Simulation summary

| formula | symmetry | functional | ¹²¹Sb Mössbauer quadrupole coupling [mm/s] |
|---|---|---|---|
| Gd2SbO4Br | P4/mmm, #123 | r²SCAN+rVV10 | 0.76 |
| CoSb2O3Br2 | P-1, #2 | r²SCAN+rVV10 | 16.28 |